DFT results

SrMg2Ag9 (R-3m) | optPBE-vdW | D(E) averaged from about 0.4 eV below to about 0.4 eV above E_F: 0.332 states/eV per atom
cubic BiCaCu (F-43m) | PBEsol | volume per atom: 23.7 Å³/atom
tetragonal KLi4Rb3Te4 (I4mm) | optB88-vdW (remark: doubtful) | reciprocal of the direction-averaged inverse hole effective mass: 0.729 m0
delafossite CoO2Pd, Cu substitutional on Pd, substitution level 1/7 | AM05+U (remark: doubtful: the average over energy may be far from the value at the Fermi level itself, and can even change the other way) | D(E) averaged from about 0.4 eV below to about 0.4 eV above E_F: 0.194 states/eV per atom